r²SCAN+rVV10 predicts that the band of the Hf-N stretch of N bonded to two C and Hf (mixed with the skeletal bend at N bonded to two C and Hf; one mode per cell) at the reacting site after the step N-Hf(NH2)(NMe2)2* + NH3 → N-Hf(NH2)2(NMe2)* + HNMe2 (earlier: Hf(NMe2)4 binds at N-H and loses NMe2 as HNMe2, then NH3 replaces the grafted group's NMe2 with NH2, releasing HNMe2) on β-Si3N4(0001) with 6.0 NH2 and 6.0 NH per nm² (1.5 nm² cell) (remark: the product may have lower forms) has a bond length averaged over the stretching bonds of 2.064 angstrom and a Cartesian force constant of the bonded pair projected onto the bond axis of 14.7 eV/Å².
GGA-PBEsol gives the band of the Si-O stretch of OH bonded to Si (mixed with the motion of the slab's own bonds; 3 modes per cell) at the reacting site after the step Hf-O-H* + ZnEt2 → Hf-O-ZnEt* + C2H6 (earlier: HfCl4 binds at O-H and loses Cl as HCl, then H2O replaces the grafted group's Cl with OH, releasing HCl (three times)) on α-cristobalite SiO2(101) with 4.9 single silanols per nm² (1.6 nm² cell) (remark: another conformer than in r2SCAN+rVV10; the product may have lower forms) a bond length averaged over the stretching bonds of 1.626 angstrom.